Computed values

1. MoReS4, sheet, isotropic in-plane strain of -1.6%: GGA-PBE (remark: without LO-TO splitting) highest Γ-point phonon frequency 403 cm⁻¹
2. O4SnTi in Pmma: GGA-PBE (remark: without LO-TO splitting) highest Γ-point phonon frequency 946 cm⁻¹
3. Al2GaN3 in P3m1, in the unit cell of ScAl2N3: GGA-PBEsol (remark: without LO-TO splitting) highest Γ-point phonon frequency 692 cm⁻¹
4. C2GePb in P-6m2: LDA (remark: without LO-TO splitting) highest Γ-point phonon frequency 792 cm⁻¹